DFT-r2SCAN predicts that orthorhombic NiInSn in Ima2 (in the unit cell of AgInSn) has a density of states within about 0.2 eV of the Fermi level of 0.690 states/eV per atom.